{"compound": "a Si dangling bond (backed by three O) with added F near the interface of nitrided SiO2 on Si0.75Ge0.25(110) strained to Si", "system": "6.1 Å into the amorphous SiO2 from interface 1", "method": "HSE06", "remark": "one site in one model; the site was built around H, so may be tight; a lower structure may be missing; not checked against measurements", "energy change upon passivation, with atoms supplied by or released as F2 molecules and the Fermi energy at the center of the Si0.75Ge0.25 bandgap (negative when exothermic) [eV]": -6.14, "HF-based passivation reaction energy with 1/2 H2 by-product (negative if exothermic), Fermi energy at mid-gap of Si0.75Ge0.25 [eV]": -3.24}
{"compound": "V_O–F pair near the monoclinic HfO2(001)/amorphous SiO2 heterointerface", "system": "0.7 Å into the monoclinic HfO2 from interface 1", "method": "HISS", "remark": "one site in one model; not checked against measurements", "passivation reaction energy (negative if exothermic) exchanging atoms with F2 molecules (Fermi level at mid-gap of monoclinic HfO2) [eV]": -5.12, "passivation reaction energy (negative if exothermic) from HF, releasing 1/2 H2 (Fermi level at mid-gap of monoclinic HfO2) [eV]": -2.08}